Computed values

r2SCAN on r2SCAN+rVV10 geometries gives a free-standing (110) film of 10 cation layers cut from rock salt (Fm-3m) MgO (2×2 cell, with 3 H2O taken up on each face per 50 Å² cell) (remark: not checked against measurements) an energy relative to the bulk rock salt (Fm-3m) phase and free H2O at 0 K of 35.5 meV per cation.